{"compound": "K5H3F2", "space_group": "#12", "method": "r2SCAN", "first-neighbor distance r(K–F) [angstrom]": 2.69, "first-neighbor distance r(K–H) [angstrom]": 2.73}
{"compound": "Sn4SiTe6", "space_group": "#9", "method": "r2SCAN+rVV10", "first-neighbor distance r(Si–Te) [angstrom]": 2.47, "first-neighbor distance r(Sn–Te) [angstrom]": 2.88}